Calculated properties

1. RbGaBr2Cl (space group P-1): LDA (remark: doubtful: it includes the strain energy of another functional's geometry) formation energy referenced to the C2/m phases of RbGaCl₃ and RbGaBr₃ -1.328 meV per atom